DFT results

compound, symmetry, theory, remark, result
AgMg2InSe4, "Cm, no. 8", r²SCAN + spin-orbit coupling, "The undoped crystal's own electrons and holes change the coefficient by 10 μV/K or more up to 10¹⁸ per cm³ at 600 K and up to 10¹⁹ at 900 K, and the second set's often at heavier doping and lower temperature too. Those values, of which some even have their sign reversed, hang on the gap, and on giving electrons and holes the same relaxation time. r2SCAN usually makes a gap too narrow. HSE06 gives these bands a gap of 1.15 eV", undoped Seebeck coefficient (600 K) -328 μV/K; undoped Seebeck coefficient (900 K) -226 μV/K
Sr2Bi2O7, "Imma, no. 74", r²SCAN + spin-orbit coupling, "The undoped crystal's own electrons and holes change the coefficient by 10 μV/K or more up to 10¹⁸ per cm³ at 600 K and up to 10¹⁹ at 900 K, and the second set's often at heavier doping and lower temperature too. Those values, of which some even have their sign reversed, hang on the gap, and on giving electrons and holes the same relaxation time. r2SCAN usually makes a gap too narrow. HSE06 gives these bands a gap of 1.71 eV", "undoped Seebeck coefficient (a, 600 K) -685 μV/K; undoped Seebeck coefficient (a, 900 K) -469 μV/K; undoped Seebeck coefficient (b, 600 K) -579 μV/K; undoped Seebeck coefficient (b, 900 K) -412 μV/K; undoped Seebeck coefficient (c, 600 K) -436 μV/K; undoped Seebeck coefficient (c, 900 K) -317 μV/K"
iridarsenite (IrAs2), "P21/c, no. 14", HSE06 + spin-orbit coupling, -, "undoped Seebeck coefficient (best conducting, 600 K) 679 μV/K; undoped Seebeck coefficient (best conducting, 900 K) 424 μV/K; undoped Seebeck coefficient (second, 600 K) 699 μV/K; undoped Seebeck coefficient (second, 900 K) 477 μV/K; undoped Seebeck coefficient (third, 600 K) 515 μV/K; undoped Seebeck coefficient (third, 900 K) 300 μV/K"
Sr4As2O, "I4/mmm, no. 139", r²SCAN + spin-orbit coupling, -, "undoped Seebeck coefficient (a, 900 K) -489 μV/K; undoped Seebeck coefficient (c, 900 K) -359 μV/K"
OsSbTe, "P21/c, no. 14", HSE06 + spin-orbit coupling, -, "undoped Seebeck coefficient (best conducting, 900 K) -58 μV/K; undoped Seebeck coefficient (second, 900 K) 331 μV/K; undoped Seebeck coefficient (third, 900 K) 157 μV/K"
Ag2ZnSiTe4, I-4, HSE06 + spin-orbit coupling, -, undoped Seebeck coefficient (900 K) -162 μV/K
SmMgIn, "P-62m, no. 189", r²SCAN + spin-orbit coupling, "The undoped crystal's own electrons and holes change the coefficient by 10 μV/K or more up to 10²⁰ per cm³ at 300 K, up to 10²¹ at 600 K and up to 10²¹ at 900 K, and the second set's often at heavier doping and lower temperature too. Those values, of which some even have their sign reversed, hang on the overlap, and on giving electrons and holes the same relaxation time. r2SCAN can close a real gap. In the DFT code and without spin-orbit coupling, HSE06 gives these bands no gap", "undoped Seebeck coefficient (a, 300 K) 2 μV/K; undoped Seebeck coefficient (a, 600 K) -11 μV/K; undoped Seebeck coefficient (a, 900 K) -23 μV/K; undoped Seebeck coefficient (c, 300 K) -26 μV/K; undoped Seebeck coefficient (c, 600 K) -35 μV/K; undoped Seebeck coefficient (c, 900 K) -24 μV/K"
alpha-Sn, Fd-3m, r²SCAN + spin-orbit coupling, "The undoped crystal's own electrons and holes change the coefficient by 10 μV/K or more up to 10¹⁹ per cm³ at 300 K, up to 10²⁰ at 600 K and up to 10²⁰ at 900 K, and the second set's often at heavier doping and lower temperature too. Those values, of which some even have their sign reversed, hang on the overlap, and on giving electrons and holes the same relaxation time. r2SCAN can close a real gap. HSE06 gives these bands no gap", undoped Seebeck coefficient (300 K) -67 μV/K; undoped Seebeck coefficient (600 K) -87 μV/K; undoped Seebeck coefficient (900 K) -93 μV/K